At the DFT (r2SCAN) level, hexagonal Rb₃Ba₂BiI₄ (P6₃/mmc) shows an average volume per atom of 49.8 Å3/atom.
According to r2SCAN+U+rVV10, hexagonal CsCoBr₃ (P6₃/mmc) has an average volume per atom of 30.5 Å3/atom.
At the DFT (PBE) level, tetragonal RuO₂ (P4₂/mnm) shows a net magnetization of 0.00 μ_B/atom.
At the DFT (r2SCAN) level, orthorhombic HfRu₇B (Pmma) shows a formation energy per atom of -0.01 eV/atom.
According to hybrid DFT (HSE06), tetragonal Pt₂ThSe₄ (I4₁/a) has a calculated minimum direct energy gap of 1.76 eV.
At the r2SCAN+U level, Ba4MgO5 (I4/m) shows a net magnetization of 0.00 μ_B/atom.
According to GW (G0W0@HSE06), tetragonal NH₄SnI₅ (P-42m) (start: HSE06) has a calculated Eg of 2.67 eV.
According to r2SCAN0, Cs2CaF4 (I4/mmm) has a calculated minimum direct energy gap of 9.61 eV, a volumetric mass density of 4.27 g/cm³ and an energy relative to competing phases of -2 meV per atom.